DFT results

crystal & functional & log10 of the holes per cm³ & log10 of the compensating charge per cm³ & supersaturation [eV] \\
\hline
10^18.5 cm⁻³ Al-doped 4H-SiC from growth at 2100 °C and anion share 1 & VASP (PBEsol with hybrid band edges) & 16.23 & 14.9 & -1.35 \\